Task: estimate the HSE result for Sc₅Sb₄Te (001) (I4/m) (8.7 Å thick).
Answer: density of states within about 0.2 eV of the Fermi level 0.214 states/eV per atom

Q: What does r²SCAN give for Bi₂CuTi₄ (101) (I4/mcm) (4.4 Å thick)?
A: The surface energy is 1.31 J/m2.

Q: What does r²SCAN give for hafnium on the lutetium site in Pt₂LuSi₂ (P4/nmm) (sublattice concentration 1/8)?
A: The substitution energy is 1.30 eV.

Task: estimate the GGA-PBEsol result for ZnRh₅Fe₄ (P4/mmm).
Answer: transverse speed of sound in a polycrystal 3.016 km/s and elastic Debye temperature 426.9 K

Q: What does r2SCAN+D3(BJ) give for Al₃InP₂As₂ (010) (Cm) (4.0 Å thick)?
A: The surface energy is 0.81 J/m2.

Q: What does GGA-PBEsol give for a 2D sheet of HfSeH₂ (R3̄m) (3-layer slab)?
A: The mean electron effective mass is 0.61 m_e.

Q: What does r2SCAN+D3(BJ)-ATM give for a neutral Sc-on-In antisite (site 3 of 3) in Sc2In3Ga3N8 (P3m1) (48-atom cell)?
A: The theoretical widest gap near the Fermi level is 1.155 eV and the theoretical gap between filled and empty levels is 1.155 eV.

Q: What does r²SCAN give for a neutral germanium vacancy defect (5-fold site) in CuPt₄Ca₂Ge₃ (P4̄m2) (30-atom cell, μ_i = μ_i(pure element))?
A: The formation energy is 2.02 eV.

Q: What does GGA-PBEsol give for iron on the platinum site (site 2 of 2) in a sheet of Pt₃HfSe₈ (sublattice concentration 1/9) (remark: doubtful: the moment doesn't fit the electron count, so bands are partly filled on this k-mesh)?
A: The net spin moment of the cell is 1.703 μB and the largest spin moment on one atom is 1.412 μB.

Q: What does GGA-PBEsol give for SrSeO₃ (100) (P2₁/m) (4.2 Å thick)?
A: The surface energy is 0.64 J/m2.

Task: estimate the HSE06+D3 result for a 2D sheet of InSbS₂Se (P2₁/m) (2-layer slab).
Answer: theoretical smallest direct gap 2.151 eV

Q: What does HSEsol give for AlPt₂Y (112̄0) (R3̄m) (4.3 Å thick)?
A: The work function is 4.33 eV.

Task: estimate the optB86b-vdW result for a neutral silicon vacancy defect (site 2 of 4) in Ge₃Si₄ (I4̄m2) (28-atom host supercell).
Answer: theoretical gap between filled and empty levels 0.000 eV

Q: What does B3LYP give for ZnGaInO₄ (Cmcm)?
A: The theoretical widest gap near the Fermi level is 3.061 eV and the theoretical gap between filled and empty levels is 3.061 eV.
As measured, ZnGaInO4 (R-3m) has a band gap of 3.5 eV (single crystal).

Q: What does GGA-PBEsol give for the (100) surface of PdAu2Zn6 (C2/m) (16.7 Å film)?
A: The theoretical band gap is 0.00 eV.

Q: What does GGA-PBEsol give for HfTi3N4 (Pmmm)?
A: The density of states within about 0.4 eV of the Fermi level is 0.386 states/eV per atom.

Q: What does GGA-PBEsol give for SnMgSr₂ (Fm3̄m)?
A: The lowest optical phonon at the zone centre (negative if imaginary) is 90.87 cm⁻¹.

Task: estimate the SCAN+rVV10 result for a neutral Mg vacancy in Mg4AlNbO8 (F-43m) (56-atom cell).
Answer: net spin moment of the cell 2 μB and largest spin moment on one atom 0.466 μB

Task: estimate the HSE result for sulvanite NbCu₃Te₄ (P4̄3m).
Answer: theoretical widest gap near the Fermi level 1.591 eV and theoretical gap between filled and empty levels 1.591 eV

Q: What does r²SCAN give for a neutral iridium antisite on the magnesium site in ZnIrMg (C2/m) (36-atom host supercell)?
A: The mean outward shift of the defect site's first shell of neighbours is -0.044 Å and the largest shift of a host atom is 0.244 Å.

Task: estimate the GGA-PBEsol result for Au₃ZnPt₈Ni₈Sc₄ (Fmm2).
Answer: density of states within about 0.4 eV of the Fermi level 0.791 states/eV per atom and energy of mixing from ScNi2Pt2Au and ScNi2Pt2Zn in the Imm2 structure -7.220 meV/atom

Q: What does r2SCAN+SOC give for AuPd (C2/m)?
A: The density of states within about 0.4 eV of the Fermi level is 0.816 states/eV per atom.

Q: What does GGA-PBEsol give for phosphorus on the sulfur site (site 2 of 2) in a sheet of ordered InSe₀.₇₅S₀.₂₅ (sublattice concentration 1/4)?
A: The net spin moment of the cell is 1 μB and the largest spin moment on one atom is 0.286 μB.

Task: estimate the HSE result for Ga₂Se₃S₂ (Cm).
Answer: mean distance from Se to its 3 nearest neighbours 2.500 Å and mean distance from S to its 3 nearest neighbours 2.436 Å